Simulation summary

When InMg₂BiO₆ in R3 (300 K) is calculated with r²SCAN, the lattice thermal conductivity is 11 W/m-K, the lattice thermal conductivity κ_l in the absence of isotopic disorder is 11 W/m-K, the lattice contribution to the thermal conductivity with 100 nm grains is 5.6 W/m-K, the thermal diffusivity α (lattice only) is 4.0 mm²/s, the C_V per unit volume is 2.72 MJ/(m³ K) and the heat-capacity-weighted anharmonic linewidth-to-frequency ratio in percent is 1.3. When Cd₂MgS₃ in Imm2 (300 K) is calculated with r²SCAN, the lattice thermal conductivity is 8.8 W/m-K, the lattice thermal conductivity κ_l in the absence of isotopic disorder is 9.1 W/m-K, the lattice contribution to the thermal conductivity with 100 nm grains is 4.0 W/m-K, the thermal diffusivity α (lattice only) is 5.7 mm²/s, the C_V per unit volume is 1.55 MJ/(m³ K) and the heat-capacity-weighted anharmonic linewidth-to-frequency ratio in percent is 1.3. We ran r²SCAN on PrKF₄ in Pnma (600 K) and found that its lattice thermal conductivity is 1.5 W/m-K, its lattice thermal conductivity κ_l in the absence of isotopic disorder is 1.5 W/m-K, its lattice contribution to the thermal conductivity with 100 nm grains is 1.3 W/m-K, its thermal diffusivity α (lattice only) is 0.56 mm²/s, its C_V per unit volume is 2.62 MJ/(m³ K) and its heat-capacity-weighted anharmonic linewidth-to-frequency ratio in percent is 7.4. We ran r2SCAN+rVV10 on In₂BiTe₄ in P4/nnc (300 K) and found that its lattice thermal conductivity is 1.4 W/m-K, its lattice thermal conductivity κ_l in the absence of isotopic disorder is 1.5 W/m-K, its lattice contribution to the thermal conductivity with 100 nm grains is 0.94 W/m-K, its thermal diffusivity α (lattice only) is 1.3 mm²/s, its C_V per unit volume is 1.12 MJ/(m³ K) and its heat-capacity-weighted anharmonic linewidth-to-frequency ratio in percent is 1.7. When CrSr₂O₃Br in P4/nmm (600 K) is calculated with r2SCAN+U+rVV10, the lattice thermal conductivity is 2.2 W/m-K, the lattice thermal conductivity κ_l in the absence of isotopic disorder is 2.2 W/m-K, the lattice contribution to the thermal conductivity with 100 nm grains is 1.8 W/m-K, the thermal diffusivity α (lattice only) is 0.91 mm²/s, the C_V per unit volume is 2.41 MJ/(m³ K) and the heat-capacity-weighted anharmonic linewidth-to-frequency ratio in percent is 5.0. We ran r²SCAN on HgCuAgSiSe₄ in I4̄ (300 K) and found that its lattice thermal conductivity is 0.63 W/m-K, its lattice thermal conductivity κ_l in the absence of isotopic disorder is 0.64 W/m-K, its lattice contribution to the thermal conductivity with 100 nm grains is 0.51 W/m-K, its thermal diffusivity α (lattice only) is 0.39 mm²/s, its C_V per unit volume is 1.62 MJ/(m³ K) and its heat-capacity-weighted anharmonic linewidth-to-frequency ratio in percent is 5.3. When ilmenite-type MgNaCl₃ (300 K) is calculated with r²SCAN, the lattice thermal conductivity κ_L in the a direction is 1.9 W/m-K, the b-direction phonon thermal conductivity k_ph is 1.9 W/m-K and the LTC along the c-axis is 1.3 W/m-K. When PrBi2O4Br in P4/mmm (at 600 K) is calculated with r²SCAN, the lattice thermal conductivity is 2.7 W/m-K, the lattice thermal conductivity κ_l in the absence of isotopic disorder is 2.7 W/m-K, the lattice contribution to the thermal conductivity with 100 nm grains is 2.3 W/m-K, the thermal diffusivity α (lattice only) is 1.3 mm²/s, the C_V per unit volume is 2.17 MJ/(m³ K) and the heat-capacity-weighted anharmonic linewidth-to-frequency ratio in percent is 7.4. When MoO₃ in R3c (600 K) is calculated with r²SCAN, the lattice thermal conductivity is 2.9 W/m-K, the lattice thermal conductivity κ_l in the absence of isotopic disorder is 2.9 W/m-K, the lattice contribution to the thermal conductivity with 100 nm grains is 2.7 W/m-K, the thermal diffusivity α (lattice only) is 1.1 mm²/s, the C_V per unit volume is 2.77 MJ/(m³ K) and the heat-capacity-weighted anharmonic linewidth-to-frequency ratio in percent is 4.8. When CrPO₄F in C2/c (600 K) is calculated with r2SCAN+U, the lattice thermal conductivity is 3.7 W/m-K, the lattice thermal conductivity κ_l in the absence of isotopic disorder is 3.7 W/m-K, the lattice contribution to the thermal conductivity with 100 nm grains is 3.2 W/m-K, the thermal diffusivity α (lattice only) is 1.2 mm²/s, the C_V per unit volume is 3.12 MJ/(m³ K) and the heat-capacity-weighted anharmonic linewidth-to-frequency ratio in percent is 3.6. When FeCo₂O₄ in Imma (600 K) is calculated with r2SCAN+U, the lattice thermal conductivity is 13 W/m-K, the lattice thermal conductivity κ_l in the absence of isotopic disorder is 13 W/m-K, the lattice contribution to the thermal conductivity with 100 nm grains is 7.6 W/m-K, the thermal diffusivity α (lattice only) is 3.6 mm²/s, the C_V per unit volume is 3.77 MJ/(m³ K) and the heat-capacity-weighted anharmonic linewidth-to-frequency ratio in percent is 2.1. When TbCsS₂ in R3̄m (600 K) is calculated with r2SCAN+rVV10, the lattice thermal conductivity is 1.8 W/m-K, the lattice thermal conductivity κ_l in the absence of isotopic disorder is 1.8 W/m-K, the lattice contribution to the thermal conductivity with 100 nm grains is 1.4 W/m-K, the thermal diffusivity α (lattice only) is 1.3 mm²/s, the C_V per unit volume is 1.42 MJ/(m³ K) and the heat-capacity-weighted anharmonic linewidth-to-frequency ratio in percent is 3.9.